compound, case, method, remark, isotropic Ga-69 hyperfine coupling of the atom with the most spin (charge state -1) [MHz]
O vacancy with 2 N in place of 2 O beside it near the interface of amorphous SiO2 on β-Ga2O3(-201), "interface 1, 1.0 Å deep in β-Ga2O3", HSE06, one site in one model; this method missed its lab check, 716.7